Simulation summary

HSE06 gives a (110) slab of ordered Sc₀.₅Al₀.₅N [P4/nmm] (10.8 Å thick film) a valence band maximum below the vacuum level of 4.3 eV. PBEsol predicts that the (100) surface of In4GaP4As [Imm2] (8.2 Å film) has a valence band maximum below the vacuum level of 5.1 eV. HSE06 gives the (010) surface of V3S4 [C2/m] (6.4 Å film) (remark: not the ground state) a valence band maximum below the vacuum level of 5.7 eV. r2SCAN predicts that a (010) thin film of BeZnTe₂ (~8 Å thick ({11-20} of the parent hexagonal lattice), outermost Te replaced by Se) has a valence band maximum below the vacuum level of 5.8 eV. PBEsol gives the (11-20) surface of Cd2Zn3S2Te3 [R3m] (6.3 Å film) a valence band maximum below the vacuum level of 5.5 eV. r2SCAN predicts that a (001) thin film of NiGaO₃ (t_film ≈ 9 Å, surface ∥ parent {0001}_hex) has a valence band maximum below the vacuum level of 5.8 eV. r2SCAN gives a (010) slab of manganese orthogermanate [Pbam] (4.6 Å thick film) (remark: not the ground state) a valence band maximum below the vacuum level of 3.9 eV. HSE06 predicts that the (100) surface of Zn5S4Se [I-4m2] (3.8 Å film) has a valence band maximum below the vacuum level of 6.5 eV. HISS predicts that a (100) slab of orthorhombic perovskite samarium scandate (5.7 Å thick film) has a valence band maximum below the vacuum level of 7.2 eV. vdW-DF2 gives a sheet of MgSnGe2O6 [R3] (2 layers) (remark: doubtful) a valence band maximum below the vacuum level of 5.7 eV. HSE06 gives a (010) slab of zinc tungstate [P2₁/c] (9.3 Å thick film) a valence band maximum below the vacuum level of 8.6 eV. rSCAN gives the (100) surface of Ga5P3As2 [Imm2] (7.8 Å film) a valence band maximum below the vacuum level of 5.5 eV. PBEsol gives a (112̄0) slab of Na₂ScO₆I [R3̄] (11.0 Å thick film) a valence band maximum below the vacuum level of 6.3 eV. HSE06+D3 predicts that a nanosheet of boron monoselenide [R3m] (number of layers: 4) has a valence band maximum below the vacuum level of 5.8 eV. optB86b-vdW predicts that a (110) slab of ordered In₀.₅Al₀.₅As₀.₅Sb₀.₅ [Pmn2₁] (7.5 Å thick film) has a valence band maximum below the vacuum level of 5.1 eV. PBEsol predicts that a (100) slab of potassium monophosphide [P2₁2₁2₁] (12.0 Å thick film) has a valence band maximum below the vacuum level of 2.5 eV.